First-principles data

Q: What does PBEsol ΔSCF on HSE06 geometries give for an Al atom (bonded to 5 O at 1.77 to 2.04 Å; 2.6 Å from the defect's centre; 2.0 Å into the amorphous Al2O3 from the interface) at an O vacancy with added 2 H (charge 0; 0.2 Å into the Si from the interface) in a stack of Si(001)–Al₂O₃ interface (remark: atoms' shifts narrowly missed their lab check; one small model of the interface; includes a wider rearrangement of the stack; the frozen core made Al's shifts 12% off in test molecules)?
A: The core-level Al 2p binding-energy shift (relative to the same atom without the defect) is 0.08 eV, the initial-state part of the Al 2p shift (relative to the same atom without the defect) is 0.10 eV and the final-state (screening) part of the Al 2p shift (relative to the same atom without the defect) is -0.02 eV.

Q: What does r2SCAN ΔSCF on HSE06 geometries give for an Al atom (bonded to 3 O at 1.74 to 1.77 Å and 1 N at 1.81 Å; bonded to the added N; 0.3 Å into the amorphous InGa3Zn2O8 from the interface) at an O vacancy with added NH (charge 0; 0.6 Å into the amorphous Al2O3 from the interface) in a stack of amorphous Al₂O₃/amorphous InGa₃Zn₂O₈ heterostructure (remark: atoms' shifts narrowly missed their lab check; one small model of the interface; includes a wider rearrangement of the stack; the frozen core made Al's shifts 12% off in test molecules)?
A: The core-level Al 2p binding-energy shift (relative to the same atom without the defect) is -0.31 eV.

Task: estimate the PBEsol ΔSCF on r2SCAN geometries result for an Al_{Si}-P_{Si} pair in sinoite (Si₂N₂O) (charge 0, atom: Al with 1 O at 1.77 Å and 3 N at 1.81 to 1.82 Å, part of the defect) (remark: such values missed their lab check, which had only other elements).
Answer: core-level Al 2p binding-energy shift (relative to Al on Si's site at charge -1) 0.99 eV

Q: What does r2SCAN ΔSCF on HSE06 geometries give for an Al atom (bonded to 5 O at 1.80 to 1.90 Å; 3.4 Å from the defect's centre; 4.0 Å into the amorphous Al2O3 from the interface) at an O vacancy (charge 0; 1.9 Å into the amorphous Al2O3 from the interface) in a stack of amorphous Al₂O₃ film on a β-Ga₂O₃(-201) substrate (remark: atoms' shifts narrowly missed their lab check; one small model of the interface; the glass has partly ordered; the frozen core made Al's shifts 12% off in test molecules)?
A: The core-level Al 2p binding-energy shift (relative to the mean line inside the amorphous Al2O3 without the defect) is -0.37 eV.

Q: What does PBEsol ΔSCF on r2SCAN geometries give for a vacancy of Al next to a vacancy of O in rhombohedral LaAlO3 (R-3c) (charge -3, atom: Al with 5 O at 1.91 to 1.92 Å, 1.9 Å from the defect) (remark: such values missed their lab check, which had only other elements)?
A: The core-level Al 2p binding-energy shift (relative to the perfect crystal) is -0.95 eV.

Q: What does r2SCAN ΔSCF give for a Zn_{Al}-Vac_{N} pair in wurtzite AlN (charge -2, atom: Al with 3 N at 1.90 to 1.94 Å and 1 Zn at 2.62 Å, 1.9 Å from the defect) (remark: such values missed their lab check, which had only other elements)?
A: The core-level Al 2p binding-energy shift (relative to the perfect crystal) is -1.79 eV, the initial-state part of the Al 2p shift (relative to the perfect crystal) is -1.09 eV and the final-state (screening) part of the Al 2p shift (relative to the perfect crystal) is -0.70 eV.

Task: estimate the PBEsol ΔSCF on HSE06 geometries result for an Al atom (bonded to 5 O at 1.78 to 1.96 Å; bonded to the added O; 1.7 Å into the amorphous Al2O3 from the interface at the Ga face (0001) of Al0.25Ga0.75N) at a Ga dangling bond (backed by three N) with added OH (charge 0; 0.3 Å into the amorphous Al2O3 from the interface at the Ga face (0001) of Al0.25Ga0.75N) in a stack of Al₂O₃ on (0001)-oriented Al₀.₂₅Ga₀.₇₅N (remark: atoms' shifts narrowly missed their lab check; one small model of the interface; the glass has partly ordered; the frozen core made Al's shifts 12% off in test molecules; includes this model's interface dipole).
Answer: core-level Al 2p binding-energy shift (relative to the mean line inside the Al0.25Ga0.75N without the defect) 1.01 eV, initial-state part of the Al 2p shift (relative to the mean line inside the Al0.25Ga0.75N without the defect) 0.37 eV and final-state (screening) part of the Al 2p shift (relative to the mean line inside the Al0.25Ga0.75N without the defect) 0.64 eV

Task: estimate the HSE06 ΔSCF on r2SCAN geometries result for a C_{As}-Hᵢ pair in zinc-blende AlAs (charge -2, atom: Al with 1 H at 1.79 Å, 1 C at 2.02 Å, 3 As at 2.53 to 2.74 Å and 1 Al at 2.79 Å, 1.8 Å from the defect) (remark: such values missed their lab check, which had only other elements; one k-point can split like atoms by about 0.3 eV).
Answer: core-level Al 2p binding-energy shift (relative to the perfect crystal) -0.81 eV